Compound & Space group & Functional & Remark & Energy of mixing from GaAl4BAs6 and GaIn4BAs6 in the Cm structure [meV/atom] \\
\hline
GaAl3InBAs6 & #8 & DFT (LDA) & doubtful: it includes the strain energy of another functional's geometry & 16.03 \\